Calculations on a trivalent carbon defect bonded to three silicon atoms near the interface of SiO₂ on the polar faces of 4H-SiC (0.8 Å into the 4H-SiC from interface 2, the C face, (000-1), of 4H-SiC against SiO2, total charge 0, reaction: C-H + H2O → C-OH + H2) with RPBE (remark: one path at one site in one model; not checked against measurements) yield a barrier for the forward reaction of 3.83 eV, an activation energy of the reverse reaction of 1.72 eV and a reaction energy ΔEr (EFS − EIS) of 2.11 eV.

Calculations on an O vacancy near the interface of amorphous HfO2 on amorphous In3GaZn2O8 (0.5 Å into the amorphous In3GaZn2O8 from interface 1, total charge 0, reaction: the O vacancy + H2 → 2 H on its cations) with r2SCAN+rVV10 (remark: one path at one site in one model; not checked against measurements) yield a barrier for the forward reaction of 1.01 eV, an activation energy of the reverse reaction of 0.94 eV and a reaction energy ΔEr (EFS − EIS) of 0.07 eV.

Calculations on oxygen vacancy near the a-ZrO₂/a-SiO₂ interface (5.6 Å into the amorphous ZrO2 from interface 1, total charge +1, reaction: H in the O vacancy → the vacancy + H on a nearby anion) with HISS (remark: one path at one site in one model; not checked against measurements) yield a barrier for the forward reaction of 2.89 eV.

With HISS, we obtain for defect-free O site near the all-amorphous interface of Al₂O₃ on In₃GaZn₂O₈ (1.4 Å into the amorphous In3GaZn2O8 from interface 2, total charge +1, reaction: O-H → H on another O, sought towards the channel's middle) (remark: one path at one site in one model; an end point may not be fully relaxed; may include a change elsewhere in the stack; not checked against measurements) a barrier for the forward reaction of 0.13 eV, an activation energy of the reverse reaction of 0.82 eV and a reaction energy ΔEr (EFS − EIS) of -0.69 eV.